With PBEsol, we obtain for AlGaTe<sub>3</sub> in Cc a transverse sound velocity v<sub>t</sub> of the polycrystalline aggregate of 1.839 km/s and a θ<sub>D</sub> from the mean sound velocity of 193.2 K.

With LDA, we obtain for Na2GeCl4 in Cmmm a transverse sound velocity v<sub>t</sub> of the polycrystalline aggregate of 2.121 km/s and a θ<sub>D</sub> from the mean sound velocity of 246.7 K.

Calculations on Cd<sub>4</sub>Mg<sub>2</sub>SeS<sub>3</sub>Te<sub>2</sub> in P1 with PBEsol yield a transverse sound velocity v<sub>t</sub> of the polycrystalline aggregate of 1.819 km/s and a θ<sub>D</sub> from the mean sound velocity of 201.8 K.

With PBEsol, we obtain for TiRb<sub>2</sub>Br<sub>2</sub>Cl<sub>4</sub> in I4/mmm a transverse sound velocity v<sub>t</sub> of the polycrystalline aggregate of 1.429 km/s and a θ<sub>D</sub> from the mean sound velocity of 154.9 K.

With MACE-MPA-0 (machine-learned potential), we obtain for RuCoIr<sub>8</sub> in P4/m a transverse sound velocity v<sub>t</sub> of the polycrystalline aggregate of 3.309 km/s and a θ<sub>D</sub> from the mean sound velocity of 453.7 K.

With PET-OMat-S (machine-learned potential), we obtain for ordered Hf<sub>0.25</sub>Ti<sub>0.75</sub>Ir in Imm2 a transverse sound velocity v<sub>t</sub> of the polycrystalline aggregate of 2.046 km/s and a θ<sub>D</sub> from the mean sound velocity of 274.0 K.

Calculations on LaAlTa2O8 in Imm2 with HSE06 yield a transverse sound velocity v<sub>t</sub> of the polycrystalline aggregate of 2.728 km/s and a θ<sub>D</sub> from the mean sound velocity of 387.4 K.

With PBEsol, we obtain for NbGa in Cmcm a transverse sound velocity v<sub>t</sub> of the polycrystalline aggregate of 3.117 km/s and a θ<sub>D</sub> from the mean sound velocity of 409.7 K.

With PBEsol, we obtain for Ga3Al4As7 in I-4m2 a transverse sound velocity v<sub>t</sub> of the polycrystalline aggregate of 3.058 km/s and a θ<sub>D</sub> from the mean sound velocity of 357.0 K.

Calculations on Zn<sub>3</sub>PbTeSe<sub>3</sub> in Pm with HISS yield a transverse sound velocity v<sub>t</sub> of the polycrystalline aggregate of 1.549 km/s and a θ<sub>D</sub> from the mean sound velocity of 173.2 K.

Calculations on InCd<sub>2</sub>KTeSe<sub>3</sub> in Cm with PBEsol yield a transverse sound velocity v<sub>t</sub> of the polycrystalline aggregate of 1.286 km/s and a θ<sub>D</sub> from the mean sound velocity of 136.0 K.

With PBEsol, we obtain for Ga<sub>5</sub>N<sub>3</sub>PAs in Imm2 a transverse sound velocity v<sub>t</sub> of the polycrystalline aggregate of 3.378 km/s and a θ<sub>D</sub> from the mean sound velocity of 456.6 K.